Calculated properties

DFT-r2SCAN predicts that InGeSb (P63mc) has a heat of formation of 0.10 eV/atom.

vdW-DF-cx gives WMoV3 (Cmcm) (remark: doubtful: it includes the strain energy of another functional's geometry) a heat of formation of -0.09 eV/atom.

DFT-PBEsol predicts that YLaS2 (R-3m) has a heat of formation of -2.21 eV/atom.

SevenNet-l3i5 (machine-learned potential) gives CuCo3 (P4/mmm) a heat of formation of 0.05 eV/atom.

vdW-DF3-opt1 predicts that Bi3Mg4Cs (P4/mmm) has a heat of formation of -0.43 eV/atom.

DFT-PBEsol predicts that La2HfN (Immm) has a heat of formation of -0.73 eV/atom.

DFT-r2SCAN predicts that Cu2SrSiSe4 (I-42m) has a heat of formation of -0.84 eV/atom.

DFT (LDA) gives ordered BaCdSi0.25Ge0.75 (I4mm) (remark: doubtful: it includes the strain energy of another functional's geometry) a heat of formation of -0.52 eV/atom.

DFT (LDA) predicts that ZnAu2MgBa (I-4m2) has a heat of formation of -0.51 eV/atom.

vdW-DF3-opt1 gives W2Re2TeSSe6 (Pm) a heat of formation of -0.33 eV/atom.

SCAN predicts that TaPt (P4/nmm) (remark: doubtful: it includes the strain energy of another functional's geometry) has a heat of formation of -0.77 eV/atom.

DFT-PBEsol predicts that MgHfGa2 (P4/mmm) has a heat of formation of -0.37 eV/atom.

r²SCAN+D4 predicts that ordered ZnAl0.5In1.5O4 (R-3m) has a heat of formation of -2.03 eV/atom.

DFT-r2SCAN gives HfSnO3 (R3m) a heat of formation of -2.79 eV/atom.

DFT-HSE06 predicts that AlPtRhHf (I-4m2) has a heat of formation of -1.22 eV/atom.

WC predicts that AlKS2 (Ama2) has a heat of formation of -1.28 eV/atom.